Calculated properties

orthorhombic Na2Ga(SO4)F3 (Pbcn), element: Na by DFT (r2SCAN) -> binding energy Eb of the least strongly bound sodium atom 5.81 eV, deintercalation potential of the least strongly bound Na atom 5.81 V, negative of the relaxation volume of the lowest-energy Na vacancy 1.9 Å3, change in net cell magnetisation due to a single neutral Na vacancy 1 μ_B